Q: What does RPBE//rev-vdW-DF2 give for the reaction Mo(acac)3* → Mo(acac)2* + acac* on Mo(110) precovered with 4.6 CH3 per nm² (1.75 nm² cell, acac: acetylacetonate) (remark: any barrier to entering the layer is left out)?
A: The transition-state level on the energy profile, with the gas-phase reactant as zero is 3.60 eV.

Q: What does r2SCAN+rVV10//rev-vdW-DF2 give for the dissociation of adsorbed HCOOH into adsorbed CHOH and O on Rh(211) at an EtCp precoverage of 1.7 nm⁻² (supercell area of 1.78 nm²) (remark: the same calculation in rev-vdW-DF2 missed its lab check on clean surfaces' barriers; any barrier to entering the layer is left out; the slab's lower magnetic state isn't used)?
A: The transition-state level on the energy profile, with the gas-phase reactant as zero is -0.32 eV.

Q: What does RPBE//rev-vdW-DF2 give for the decomposition of CH3CH(CH3)OH* to CH3CH(CH2)OH* + H* over Ru(0001) in the presence of coadsorbed cyclopentadienyl (Cp) at 1.9 nm⁻² (supercell area of 1.59 nm²) (remark: any barrier to entering the layer is left out)?
A: The transition-state level on the energy profile, with the gas-phase reactant as zero is 1.34 eV.

Task: estimate the rev-vdW-DF2 result for the reaction Ir(CH2CHCH2)(CO)3* → Ir(CH2CCH2)(CO)3* + H* on Ir(111) precovered with 5.6 NH per nm² (1.61 nm² cell) (remark: this method missed its lab check on clean surfaces' barriers; the layer has a lower arrangement that the search missed; the layer rearranges into a higher form than its reference, and a lower one may exist; the search may have missed a lower arrangement of the layer).
Answer: transition-state level on the energy profile, with the gas-phase reactant as zero -2.51 eV and ΔE_TS relative to the clean surface (gas-phase reference for both) 0.96 eV